formula; case; method; remark; calculated band gap of the undoped host [eV]
tungsten-doped α-Ga2O3 (R-3c), 6.25% Ga-site substitution, 2.6×10²¹ cm⁻³; periodic neutral impurities, r2SCAN lattice of the undoped host, spin-orbit coupling neglected; LAK on r2SCAN geometries; not checked against measurements; 3.833
γ-InSe (R3m) with Cl on 6.25% of the Se sites (1.1×10²¹ cm⁻³); bulk layered crystal, periodic array of neutral dopants, site beside 3 In (in its layer's upper half, along z), at the undoped r2SCAN+rVV10 lattice, no spin-orbit coupling; HSE06 on r2SCAN+rVV10 geometries; not checked against measurements; 1.119